Crystal & Symmetry & Theory & Result \\
\hline
caesium hydroxide & Cmc21 & r²SCAN+rVV10 & ρ 4.66 g/cc; E_hull (compound itself excluded from the hull) -172 meV atom⁻¹; cohesive energy E_c 3.45 eV/atom \\
KSrNb2O6 & Fm-3m & r²SCAN & ρ 5.24 g/cc; E_hull (compound itself excluded from the hull) 7 meV atom⁻¹; cohesive energy E_c 6.23 eV/atom; total DOS at the Fermi energy 0.18 per eV per atom \\